Computed values

When the reaction 3 Ni(EtCp)2(g) + AlCl3(g) → Ni3Al(s) + 6 cyclo[C(CHCH3)CHCHCHCH](g) + 3/2 H2(g) + 3 HCl(g) is calculated with optB88-vdW//rev-vdW-DF2 (remark: this method missed its lab check, putting depositions too far uphill), the electronic energy change of the reaction, ΔE is 5.66 eV, the Δ_rG at 200 °C, p_i = 1 bar for every gas is 0.27 eV, the Δ_rG at 300 °C, p_i = 1 bar for every gas is -0.67 eV and the Δ_rG at 400 °C, p_i = 1 bar for every gas is -1.62 eV. We ran HSE06 (relaxed in HSE06) on V_O in a-In-Zn-O (In:Zn = 1:2) (S4 (156-atom structural model)) (remark: a learned potential made the glass; not checked against measurements; the RPA puts such levels lower in energy) and found that its E_C − ε(+2/0) with each charge state at its lowest-energy site is -0.53 eV. When a threefold-coordinated Ge with two Si and one Ge neighbours and an unpaired dangling bond, near SiO2 on relaxed Si0.75Ge0.25(001) (1.4 Å into the Si0.75Ge0.25 from interface 1, Fermi level at the VBM of Si0.75Ge0.25, against H2 molecules) is calculated with r²SCAN (remark: one site in one model; not checked against measurements), the formation energy starting from the H-saturated site, charge state q = +1 is 0.86 eV, the formation energy starting from the H-saturated site, charge state q = 0 is 0.74 eV and the formation energy starting from the H-saturated site, charge state q = -1 is 1.28 eV. We ran ωB97M(2)//PBE0-D3(BJ) on the gas-phase reaction Co2Cl4 → 2 CoCl2 (remark: not checked against measurements; a ground state's spin is unsure) and found that its ΔH_diss(298 K) is 124.8 kJ mol⁻¹. We ran transition-state theory on r²SCAN+rVV10 on tetrakis(dimethylamido)hafnium adsorbed on a full inhibitor layer of butylphosphonic acid (bound by BuPO3H2 + OH* → PC4H10O3* + H2O; 5.6 per nm²), less one molecule per cell, on native copper oxide modeled as Cu2O(100) with 5.6 bridging OH nm⁻² (10 Pa gas pressure, 1.43 nm² cell) (remark: not checked against measurements; the reference layer relaxed to a lower form; with estimated vibrations) and found that its common logarithm of the fraction of sites occupied by the intact molecule at equilibrium at 250 °C, disregarding reactions is -9.1. We ran LAK on r²SCAN geometries on an In atom (bonded to 6 O; 2.84 Å from the defect) at an O vacancy holding two H (charge 0; as two H on metals; the missing O was bonded to 1 In and 2 Ga; nearest metals Ga at 1.8 Å, In at 2.1 Å, Ga at 2.9 Å, Ga at 3.0 Å and Ga at 3.3 Å) in amorphous In-Ga oxide (In:Ga = 1:1) (remark: such values missed their lab check, which had only other elements; a learned potential made the glass; includes a lasting rearrangement of the glass) and found that its ¹¹⁵In NQCC (C_Q) is 308 MHz. When nitrogen vacancy near the interface of (0001)-oriented GaN with Al2O3 (0.9 Å into the GaN from interface 2, the N face, (000-1), of GaN against Al2O3, total charge +2, reaction: H in the N vacancy → the vacancy + H on a nearby anion) is calculated with r²SCAN (remark: one path at one site in one model; the products have a lower arrangement; not checked against measurements), the backward barrier is 0.31 eV and the energy of the final state relative to the initial state is 1.70 eV. When an O atom (bonded to 1 In, 1 Ga and 2 Zn at 1.83 to 2.14 Å) in glassy InGaZnO4 (pristine, quenched model 5) is calculated with LAK on r²SCAN geometries (remark: such values missed their lab check; a learned potential made the glass), the ¹⁷O quadrupole coupling constant (C_Q) is -2.83 MHz. When the reaction GeCl2(g) + Cl* → GeCl3* (insertion in a surface bond) at a surface Ge atom next to Ge on Si(001)-(2×1)-Cl surface (2.36 nm² simulation cell) is calculated with RPBE//r²SCAN+rVV10 (remark: not checked against measurements), the ΔE‡ (from the adsorbed state) is 1.12 eV, the ΔE‡ measured from the infinitely separated reactants is 1.23 eV, the reverse activation barrier E_a(rev) is 0.56 eV and the overall activation energy, largest rise from any state to a later one is 1.23 eV. We ran HSE06 on Ta- and N-doped o-ZrO2 (Pca2₁), Ta on 12.5% of cation sites and N on 6.25% of anion sites (fully relaxed, single Zr28Ta4O60N4 SQS) and found that its mean static relative permittivity at constant strain is 26.1, its long-axis (a) static dielectric constant, strain-clamped is 21.7, its strain-clamped static dielectric constant ε_bb is 27.4 and its ε_cc(0) at fixed strain, c being the polar axis is 29.3. We ran PBE0-D3(BJ)//ωB97X-D3(BJ) on gaseous OsCp⁻ (triplet, anion of: (cyclopentadienyl)osmium) (remark: a ground state's spin is unsure) and found that its E_elec(S = 2) − E_elec(S = 1) is 0.27 eV. When a full inhibitor layer of dichlorodimethylsilane (bound by SiMe2Cl2 → SiC2H6* + 2 Cl*) on W(110) (clean surface) (2.0 molecules per nm² in a 1.48 nm² surface cell) is calculated with r²SCAN+rVV10 (remark: its electronic state is in doubt), the mean surface-adsorbate Si-W bond length is 2.66 Å, the mean surface-adsorbate C-W bond length is 2.61 Å, the mean Bader charge of the largest adsorbed fragment of a molecule is -0.17 e and the change in surface dipole moment per simulation cell from the uninhibited surface (positive when its positive end faces outward) is 0.78 e Å. We ran r²SCAN on an O atom (bonded to 2 In and 2 Zn; 3.28 Å from the defect) at interstitial H (charge +1; as a hydroxyl; nearest metals In at 2.6 Å, In at 2.8 Å, Ga at 2.8 Å, In at 2.9 Å and Ga at 3.1 Å) in amorphous In-Ga-Zn oxide (In:Ga:Zn = 2:1:1) (remark: not checked against measurements; a learned potential made the glass; without the cell's charged background, about 0.2 eV higher per unit of positive charge; with the core hole its sign may differ) and found that its O 1s BE shift (initial state only) vs. mean O BE of the defect-free film is 0.22 eV and its initial-state oxygen 1s core-electron binding energy minus that of the same atom without the defect is 0.11 eV. When an In atom (bonded to 5 O and 1 H; to 6 O without the defect; 2.10 Å from the defect) at an O vacancy holding two H (charge +2; as one H on metal and a hydroxyl; the missing O was bonded to 4 In; nearest metals In at 2.1 Å, In at 2.5 Å, In at 2.8 Å, In at 2.9 Å and In at 3.5 Å) in amorphous In2O3 is calculated with HSE06 on r²SCAN geometries (remark: such values missed their lab check, which had only other elements; a learned potential made the glass), the ¹¹⁵In NQCC (C_Q) is -206 MHz. When HNEtMe adsorbed on Si(100)-(2×1), with one Cl on each dimer atom (coverage 0.85 per nm², intact) is calculated with rev-vdW-DF2//r²SCAN+rVV10 (remark: not checked against measurements), the ΔE_ads (negative means binding) is -0.28 eV. We ran ωB97M(2) with measured sublimation enthalpies on the reaction Ru(C6H6)(chd)(g) → Ru(s) + chd(g) + C6H6(g) (chd: 1,3-cyclohexadiene) (remark: the same calculation in ωB97M-V missed its lab check) and found that its enthalpy change of the reaction at 298 K is -0.22 eV. We ran ωB97X-D3(BJ) on gaseous CdMe⁺ (singlet, cation of: methylcadmium) and found that its Cd-C internuclear distance is 2.141 Å. When gaseous TaO2 (name: tantalum dioxide) is calculated with CCSD(T)//ωB97X-D3(BJ) (remark: not checked against measurements), the VIE is 8.55 eV, the adiabatic IP is 8.55 eV, the vertical electron affinity (VEA) is 2.34 eV, the adiabatic electron affinity E_ea is 2.41 eV and the vertical detachment energy of the anion is 2.43 eV. We ran PBE0-D3(BJ)//ωB97X-D3(BJ) on the gas-phase ion-pair formation e⁻ + Ni(vtms)(CO)2 → Ni(CO)2⁻ + SiMe3(vinyl)⁺ + e⁻ (vtms: vinyltrimethylsilane) (remark: not checked against measurements; the double hybrid and the other functionals disagree) and found that its thermochemical threshold E_th(0 K) is 9.80 eV. When YRh3 (P6_3/mmc, #194) (geometry optimized at the r²SCAN level) is calculated with r²SCAN, the areal ballistic conductance for transport normal to the (0001) plane is 0.462 ×10¹⁵ S/m², the areal ballistic conductance for transport normal to the (10-10) plane is 0.588 ×10¹⁵ S/m², the areal ballistic conductance for transport normal to the (11-20) plane is 0.612 ×10¹⁵ S/m² and the areal ballistic conductance for transport normal to the (10-11) plane is 0.589 ×10¹⁵ S/m². We ran TASK on a dangling bond of N3≡Ga• type near the GaN(0001)/HfO2 interface (at a depth of 0.7 Å in GaN, measured from interface 1 between its Ga face (0001) and HfO2) (remark: one site in one model; shallow levels aren't counted) and found that its thermodynamically stable charge state for E_F at the GaN valence band maximum is 1 e and its thermodynamically stable charge state at E_F = E_CBM in GaN is -1 e. When a two-atom system of uncharged Ne and Fe in free space (lowest-energy electronic solution found, classical scattering integral over the repulsive part of the pair potential, energy as E_CM) is calculated with scalar-relativistic MP2 (remark: not checked against measurements), the momentum-transfer cross section at 100 eV is 2.53 Å², the momentum-transfer cross section at 300 eV is 1.38 Å², the momentum-transfer cross section at 1000 eV is 0.660 Å² and the momentum-transfer cross section at 3000 eV is 0.302 Å². When antimony incorporated on the cadmium sublattice in wurtzite CdSe (P6_3mc, #186) is calculated with DD-RSH-CAM + a hydrogenic model with r²SCAN's band mass (remark: spin-orbit coupling matters here, and is left out), the (+1/0) donor level above the valence band is 2.09 eV and the (+1/0) donor level below the conduction band is 0.02 eV. When one impact of a neutral 36 eV Ar atom on graphite(0001) slab (incident along the normal, on a line that passes 0.70 Å from C at the top and 0.72 Å from C at the top, slab at 0 K, at the moment of the greatest force on the projectile) is calculated with r²SCAN molecular dynamics (remark: one trajectory, not a mean), the F_projectile is 30.4 eV/Å, the projectile–nearest C distance is 1.57 Å, the depth of the projectile relative to the highest host atom (positive below, negative above) is -1.14 Å and the projectile kinetic energy is 14.79 eV.